At the r2SCAN+rVV10 level, an O vacancy with added H and OH near the interface of amorphous SiO2 on monolayer MoS2 (in the amorphous SiO2, 1.8 Å away from interface 1) (remark: one site in one model; shallow levels aren't counted; a lower structure may be missing) shows a q (stable for all EF in the 1L-MoS2 gap) of 0.00 e.

According to HISS, the H interstitial near the amorphous Al2O3/monolayer MoS2 interface (0.1 Å deep on the ML MoS2 side of interface 2, +1 charge state bonded to 1 O, -1 charge state bonded to 1 Al) (remark: one site in one model; shallow levels aren't counted; includes a wider rearrangement of the stack; its depth differs with its charge) has a q (stable for all EF in the 1L-MoS2 gap) of 1 e.